With PBE0@PBE, we obtain for GeSiO4 (space group C2221) a theoretical bandgap of 6.7 eV.
Calculations on the (110) surface of MnCo2Au (space group Pmm2) (4.3 Å film) with DFT (PBE) yield a ⟨dNN⟩ of 2.419 Å, a slab thickness between the outermost nuclei of 2.280 Å and a shortest interatomic contact of 2.243 Å.
Calculations on the (100) surface of La2Si3N4O3 (space group P-421m) (7.8 Å film) with DFT (PBEsol) yield a valence band maximum below the vacuum level of 3.9 eV.
With PW91, we obtain for As at the Si position in Ti3Co3GeSi2 (space group P-62m, No. 189) (25% As) a density of electronic states g(E) within roughly 0.4 eV on either side of the Fermi level of 0.741 states/eV per atom.
With DFT (PBEsol), we obtain for half-Heusler ScPdSb (space group F-43m, No. 216) a modulus of rigidity (Hill average) of 51.06 GPa, a modulus of elasticity (Hill average) of 132.9 GPa, an elastic modulus C11 of 164.3 GPa, an elastic modulus C12 of 84.82 GPa, an elastic modulus C44 of 60.36 GPa and a ν (Hill average) of 0.301.
With PBE+D3(BJ), we obtain for P substituting for S (next to 2 Sn and 1 Zr) in ZrSnS4 (space group P2/m) (12.5% P) a lattice parameter a of 5.473 Å, a unit-cell edge length b of 3.661 Å, a cell parameter along the c axis of 6.539 Å, an average of the 3 shortest interatomic distances from the doping site of 2.622 Å and a ΔV/V (per-atom volumes) of -2.216 %.
Calculations on a sheet of WSTe (space group P63mc) (5 layers) with MACE-MPA-0+D3(BJ) (machine-learned potential) yield an energy of cleavage of 0.7 J/m2.
With DFT (PBE), we obtain for Se at the Te position in ZnTe (space group F-43m, No. 216) (1 in 16) a lattice parameter a of 6.153 Å, an average of the 4 shortest interatomic distances from the doping site of 2.531 Å and a ΔV/V (per-atom volumes) of -1.328 %.
Calculations on H8AsPF2 (space group Cm) with PBE+D3(BJ) yield a theoretical density of 0.874 g/cm³, a ⟨dNN⟩ of 1.305 Å, a lattice parameter a of 21.75 Å, a unit-cell edge length b of 5.846 Å, a cell parameter along the c axis of 10.32 Å and a lattice angle β of the conventional cell of 118.3 °.
With SevenNet-l3i5 (machine-learned potential), we obtain for a neutral O vacancy (next to 2 Si and 1 Sn) in SnSi3O8 (space group Cmmm) (24-atom cell, from the pure elements) a formation energy of 4.4 eV.
Calculations on Sn at the In position in corundum-type In2O3 (25% Sn) with PW91 yield a theoretical largest energy gap near the Fermi level of 0.670 eV and a theoretical energy of the lowest unoccupied state relative to the highest occupied state of 0.000 eV. Experimentally, undoped In2O3 (corundum (α), R-3c) has an optical gap of 3.7 eV.
With DFT (r2SCAN), we obtain for the (001) facet of rutile VO2 (7.0 Å film) an E_vac − EF of 5.1 eV. Experiment gives VO2 (P21/c) a work function of 4.81 eV.
Calculations on the (010) facet of cotunnite-type CaH2 (space group Pnma, No. 62) (7.1 Å film) with SCAN yield a valence band maximum below the vacuum level of 4.8 eV.
With DFT-LDA, we obtain for a sheet of CuSnO2 (space group P4mm) (3 layers) (remark: doubtful) a density of electronic states g(E) within roughly 0.2 eV on either side of the Fermi level of 0.506 states/eV per atom.
With revPBE+D3(BJ), we obtain for the (11-20) surface of LiCaGaAs2 (space group P3m1) (8.3 Å film) (remark: doubtful: it includes the strain energy of another functional's geometry) a specific surface energy of 1.0 J/m2.
With DFT (PBEsol), we obtain for Ni2Ag3 (space group C2/m) (remark: doubtful) a density of electronic states g(E) within roughly 0.2 eV on either side of the Fermi level of 0.793 states/eV per atom and a near-EF spin polarization of -36.45 %.
Calculations on a two-dimensional crystal of LiOH (space group P4/nmm, No. 129) (1 layer) with r²SCAN+D4 yield a valence band maximum below the vacuum level of 5.4 eV.
Calculations on TaNbC2 (space group P-6m2, No. 187) with DFT (PBE) yield an atomic volume of 13 Å^3/atom.
Calculations on the (11-20) surface of Al4P3As (space group R3m) (9.8 Å film) with hybrid DFT (HSE06) yield a valence band maximum below the vacuum level of 6.0 eV.
Calculations on Hf at the Ta position (site 2 of 2) in Ta3Nb2C5 (space group C2/m, No. 12) (16.7% Hf) with DFT (r2SCAN) yield a lattice parameter a of 10.03 Å, a unit-cell edge length b of 4.487 Å, a cell parameter along the c axis of 7.094 Å, an average of the 6 shortest interatomic distances from the doping site of 2.264 Å and a ΔV/V (per-atom volumes) of 0.943 %.
Calculations on the (100) facet of PbFCl-type SrFBr (8.3 Å film) with DFT (PBE) yield a specific surface energy of 0.4 J/m2.
Calculations on Ca3AsPO8 (space group R3m) with DFT-LDA yield a theoretical bandgap of 4.4 eV.
With DFT (PBE), we obtain for Si at the Ga position (site 1 of 5) in Ga5N2PAs2 (space group Cm, No. 8) (20% Si) a lattice parameter a of 18.85 Å, a unit-cell edge length b of 3.772 Å, a cell parameter along the c axis of 5.154 Å, a mean nearest-neighbor distance dNN of the dopant site of 1.768 Å and a ΔV/V (per-atom volumes) of -0.760 %.
Calculations on a neutral O interstitial in InAl3N4 (space group P3m1) (32-atom cell) with DFT (PBE) yield a largest atomic shift in the host crystal of 0.633 Å.
With hybrid DFT (HSE06), we obtain for the (11-20) facet of In2PAs (space group R3m, No. 160) (4.3 Å film) a CBM depth below vacuum of 3.3 eV.
With DFT (r2SCAN), we obtain for the (100) facet of SrHBr (space group P4/nmm, No. 129) (6.3 Å film) a specific surface energy of 0.6 J/m2.
Calculations on the (11-20) facet of Pb5S3Te2 (space group R-3m, No. 166) (4.3 Å film) with DFT (PBEsol) yield a specific surface energy of 0.3 J/m2.
With WC, we obtain for the (11-20) facet of Pb3C2Ge (space group P3m1, No. 156) (7.8 Å film) (remark: doubtful: it includes the strain energy of another functional's geometry) a specific surface energy of 0.6 J/m2.
Calculations on the (11-20) facet of Ga2NAs (space group R3m, No. 160) (5.4 Å film) with DFT (PBEsol) yield a valence band maximum below the vacuum level of 4.9 eV.
Calculations on a two-dimensional crystal of TiHf2S6 with DFT-LDA yield a CBM depth below vacuum of 5.8 eV.
Calculations on the (100) facet of Ti2PtPdSi2 (space group Pmn21, No. 31) (3.8 Å film) with optB86b-vdW (remark: doubtful: it includes the strain energy of another functional's geometry) yield a specific surface energy of 2.3 J/m2.
Calculations on a neutral Ti-site vacancy in TiW2 (space group Cmmm, No. 65) (36-atom cell, W-rich) with DFT (PBE) yield a formation energy of 3.4 eV.